Computed values

| Crystal | Space group | Theory | Calculated lowest direct band-gap energy E_dir [eV] |
|---|---|---|---|
| LiAgGeO3 | Pmm2 | HSE06@PBE | 2.541 |